| Formula | Symmetry | System | Method | Remark | Result |
|---|---|---|---|---|---|
| cubic HfCo2 | No. 227 | neutral nitrogen interstitial, 24-atom supercell | DFT-PBEsol | - | DOS within ~0.4 eV of EF 1.128 states/eV per atom |
| monoclinic Ti5CN4 | No. 12 | - | DFT (LDA) | - | DOS within ~0.4 eV of EF 0.376 states/eV per atom |
| trigonal NbWSe3Te | No. 156 | neutral tellurium-site vacancy, 24-atom supercell | DFT (LDA) | doubtful | DOS within ~0.4 eV of EF 0.492 states/eV per atom |
| MoSiC2 | P63mc | P substituting for C (3-fold site), 6.25% P | DFT-PBEsol | - | DOS within ~0.4 eV of EF 0.459 states/eV per atom |
| rhombohedral SnSb2S2Te2 | No. 166 | substitutional silver on the tin site, 14.3% Ag substitution | DFT-r2SCAN | - | DOS within ~0.4 eV of EF 0.312 states/eV per atom |
| tetragonal CSi3 | No. 115 | substitutional cobalt on the silicon site (next to 2 C), 1 of 24 replaced | DFT-PBEsol | - | DOS within ~0.4 eV of EF 0.243 states/eV per atom |
| cubic ZrNi4Zn | No. 216 | neutral zirconium-site vacancy, 24-atom supercell | DFT-PBE | - | DOS within ~0.4 eV of EF 0.754 states/eV per atom |
| tetragonal PbGe3 | No. 115 | neutral germanium-site vacancy (next to 4 Ge), 32-atom supercell | DFT-r2SCAN | - | DOS within ~0.4 eV of EF 0.331 states/eV per atom |
| monoclinic Sn2Pt2S2SbSe5 | No. 8 | two dopants in close proximity | optB86b-vdW | - | DOS within ~0.4 eV of EF 0.364 states/eV per atom |
| orthorhombic Hf2NbTaTiC5 | No. 44 | - | SCAN | - | DOS within ~0.4 eV of EF 0.244 states/eV per atom |
| orthorhombic HfZr2Ti2N5 | No. 71 | - | DFT-PBEsol | - | DOS within ~0.4 eV of EF 0.393 states/eV per atom; mixing energy relative to HfZr4N5 and HfTi4N5 in the Immm structure 38.08 meV atom⁻¹ |
| Zr2InC MAX phase | - | substitutional aluminum on the indium site, 12.5% Al substitution | DFT-PBEsol | - | DOS within ~0.4 eV of EF 0.337 states/eV per atom |
| orthorhombic HfTiGe2Si2 | No. 22 | substitutional scandium on the titanium site, 25% Sc substitution | DFT (LDA) | - | DOS within ~0.4 eV of EF 0.373 states/eV per atom |
| tetragonal Ca3LaSi8 | No. 115 | - | DFT (LDA) | - | DOS within ~0.4 eV of EF 0.309 states/eV per atom |
| trigonal Pt2Ge | No. 157 | substitutional antimony on the germanium site (site 2 of 2), 1 of 9 replaced | DFT-PBE | - | DOS within ~0.4 eV of EF 0.195 states/eV per atom |
| trigonal GeSi4C | No. 156 | substitutional antimony on the germanium site, 1 of 4 replaced | DFT (LDA) | - | DOS within ~0.4 eV of EF 0.129 states/eV per atom |